compound; symmetry; case; method; remark; workfunction [eV]
TiMoS4; Cm, No. 8; freestanding sheet, 2 layers; PBE+D3(BJ); -; 6.13
Pt2CuAl6; P-3m1, No. 164; (10-10) surface, 10.8 Å film; PBE; -; 4.30
MnCoB2; Pmn21, No. 31; (100) surface, 7.5 Å film; PBEsol; -; 5.09
Fe2Co5; C2/m; (100) surface, 11.8 Å film; r2SCAN; -; 4.12
AuAg3; -; (0001)-cut slab, about 10 Å thick, with Cu for the outermost Ag; LDA; -; 4.97
Cr2C (dichromium carbide); P-3m1, No. 164; (10-10) surface, 7.3 Å film; PBE; doubtful; 3.33
WMoTe4; -; sheet; PBEsol; -; 4.43
CoNiSi4; R-3m, No. 166; (11-20) surface, 5.7 Å film; LDA; -; 5.13
Heusler MnCo2Si; Fm-3m, No. 225; (110) surface, 3.9 Å film; r²SCAN+rVV10; doubtful; 4.64
BaCuSbF; P4/nmm; (100) surface, 6.8 Å film; PBE; -; 3.36
TiPdSi2; Pmn21, No. 31; (100) surface, 3.9 Å film; PBE; -; 4.46
Ti3VCN; Imm2, No. 44; (100) surface, 8.1 Å film; PBE; -; 3.45